{"formula": "reaction N2H4* → 2 NH2* on Ru(10-15) precovered with 1.2 dmpd per nm²", "case": "1.69 nm² cell, dmpd: 2,4-dimethylpentadienyl", "xc": "harmonic transition-state theory on r2SCAN+rVV10//rev-vdW-DF2", "remark": "the same calculation in rev-vdW-DF2 missed its lab check on clean surfaces' barriers; any barrier to entering the layer is left out", "log10(reaction probability per collision from the gas) at 300 °C, site blocking by the layer ignored": 0.0}
{"formula": "reaction Rh(hfac)(CO)2* → Rh(CO)2* + hfac* on Rh(111) precovered with 11.4 Al per nm²", "case": "1.57 nm² cell, hfac: hexafluoroacetylacetonate", "xc": "harmonic transition-state theory on rev-vdW-DF2", "remark": "this method missed its lab check on clean surfaces' barriers; the layer has a lower arrangement that the search missed; the surface itself rearranges; the search may have missed a lower arrangement of the layer; may be too fast, as any rise to the separated fragments isn't counted", "log10 of the reactive sticking probability at 300 °C": 0.0}
{"formula": "H2O* → OH* + H* on Mo(110) precovered with 6.2 I/nm²", "case": "1.12 nm² cell", "xc": "harmonic transition-state theory on RPBE//rev-vdW-DF2", "remark": "any barrier to entering the layer is left out", "log10(reaction probability per collision from the gas) at 300 °C, site blocking by the layer ignored": -9.2}
{"formula": "*CH3CH2I → *CH2CH2I + *H on PF3*-precovered Ir(111), 2.9 PF3* nm⁻²", "case": "1.03 nm² cell", "xc": "harmonic transition-state theory on RPBE//rev-vdW-DF2", "remark": "any barrier to entering the layer is left out", "log10(reaction probability per collision from the gas) at 300 °C, site blocking by the layer ignored": -16.4}